[HSE06] Na₂TiCrTe₄ [P2/m, no. 10]: magnetic moment per atom = 0.50 μ_B/atom